compound & space group & theory & remark & transverse speed of sound in a polycrystal [km/s] & elastic Debye temperature [K] \\
\hline
Co2Pt2Cu5 & Imm2 & EAM (force field) & - & 2.054 & 302.2 \\
Ca3SrGe2S8 & No. 5 & PET-OMat-S (machine-learned potential) & - & 2.710 & 303.5 \\
Ga6Pt2Ni2La & No. 38 & DFT (PBEsol) & - & 2.240 & 297.8 \\
HfTiRh6In4 & Amm2 & MACE-MPA-0 (machine-learned potential) & - & 1.680 & 221.0 \\
FeMn3Hf2 & No. 194 & DFT (PBEsol) & - & 2.361 & 331.5 \\
HgFr4AsP & No. 11 & PET-MAD-S 1.6 (machine-learned potential) & - & 1.020 & 94.39 \\
Nb2TaCaO8 & No. 8 & MACE-MPA-0 (machine-learned potential) & - & 2.537 & 346.8 \\
Nb3Ta5Ba2O12 & No. 69 & SevenNet-l3i5 (machine-learned potential) & - & 2.913 & 406.8 \\
FeV4Ge3 & No. 140 & DFT (PBEsol) & - & 3.729 & 524.4 \\
ordered PtIn1.5Ga0.5 & No. 224 & PET-OMat-S (machine-learned potential) & - & 1.444 & 174.4 \\
Sc4SiGe3O14 & P1 & rigid-ion Morse (force field) & - & 4.139 & 596.1 \\
AgLi3Sr4Te4F4 & No. 121 & PET-MAD-S 1.6 (machine-learned potential) & - & 2.242 & 263.8 \\
Sn2Ca2Se3S & No. 139 & DFT (PBEsol) & - & 2.498 & 282.0 \\
Ni8Co3Fe & No. 162 & DFT (r2SCAN) & - & 3.243 & 490.7 \\
Sn8Cu2Au3Pd & No. 6 & PET-MAD-S 1.6 (machine-learned potential) & - & 1.596 & 190.3 \\
Ag6Co2TiZr7 & No. 107 & MACE-MPA-0 (machine-learned potential) & - & 1.833 & 232.0 \\
Cd3MgSeTe3 & No. 6 & DFT (r2SCAN) & - & 1.666 & 173.6 \\
CdNa2Br2Cl2 & No. 65 & DFT (PBEsol) & - & 1.686 & 187.8 \\
HgAgSCl & No. 51 & BEEF-vdW & - & 0.942 & 104.3 \\
NiFeMo6Nb8 & No. 69 & MACE-MPA-0 (machine-learned potential) & - & 2.900 & 381.9 \\
NiCoMn6P8 & No. 8 & MACE-MPA-0 (machine-learned potential) & - & 4.484 & 657.2 \\
NbTaSrBaO6 & No. 216 & DFT (PBEsol) & - & 3.575 & 499.9 \\
Zn3Mg2S3O2 & No. 1 & DFT (PBEsol) & - & 2.865 & 377.6 \\
PdNiLa4N4 & No. 65 & DFT (r2SCAN) & - & 2.699 & 346.0 \\
In2Al2Cu4La3 & No. 42 & PET-OMat-S (machine-learned potential) & - & 1.925 & 229.5 \\
MgCd3Zn2Te2S4 & Cm & PET-OMat-S (machine-learned potential) & - & 2.029 & 226.8 \\
Ga6YLa2 & No. 166 & DFT (r2SCAN) & - & 3.014 & 348.7 \\
Fe4As4TeSe3 & No. 1 & PET-OMat-S (machine-learned potential) & - & 3.423 & 442.8 \\
Pt5Pd3Zr4Mg4 & No. 8 & SevenNet-l3i5 (machine-learned potential) & - & 1.631 & 208.4 \\
In2Cu2SiGeSe8 & No. 5 & PET-OMAD-S (machine-learned potential) & - & 1.883 & 214.5 \\
ZrTiNi4Si12 & C2/m & SevenNet-l3i5 (machine-learned potential) & doubtful: it relaxed to a cell whose proportions differ from the given one's by over 8% & 2.834 & 390.7 \\
Al3Fe8 & No. 166 & DFT (PBEsol) & - & 3.468 & 510.7 \\